compound, system, method, result
aqueous [Sn(H3SiO4)(OH)3(H2O)2], "distorted octahedral, singlet, ligand bound by 1 O, protonated at O ×3; ligand, in any protonation state: silicate", ωB97M-V/SMD//B3LYP-D4 with no outer waters, Wiberg index of the tin–oxygen bond to the ligand 0.53; lowest Wiberg index between tin and a hydroxo ligand 0.56; max Wiberg BO for Sn–hydroxo bonds 0.62; lowest Sn–O(H2O) WBI 0.27; largest Sn–O(water) Wiberg bond index 0.28
aqueous [Sn(HO2)(OH)5]²⁻, "octahedral, singlet, ligand bound by 1 O, protonated at O; ligand, in any protonation state: peroxide", ωB97M-V/SMD//B3LYP-D4 with no outer waters, Wiberg index of the tin–oxygen bond to the ligand 0.43; lowest Wiberg index between tin and a hydroxo ligand 0.46; max Wiberg BO for Sn–hydroxo bonds 0.53